Calculated properties

TaPtTl (F-43m); DFT-PBEsol; calculated smallest valence-to-conduction band gap at the same k-point 1.041 eV
CsRbSn₂O₃ (R3̄m); HISS; calculated smallest valence-to-conduction band gap at the same k-point 1.988 eV
ordered In₀.₈Al₀.₂N (R3m); DFT-r2SCAN; calculated smallest valence-to-conduction band gap at the same k-point 0.298 eV
GaPSSe3 (P1), +1% biaxial strain in the (001) plane; HISS; calculated smallest valence-to-conduction band gap at the same k-point 3.374 eV